Calculations on an In atom (bonded to 5 O at 2.02 to 2.63 Å) in amorphous form of InGaZnO4 (non-defective cell, melt-quench realization 7) with HSE06 on r2SCAN geometries (remark: such values missed their lab check, which had only other elements; a learned potential made the glass; the sign means little, as η is near 1) yield a quadrupole coupling constant C_Q of ¹¹⁵In of 47 MHz.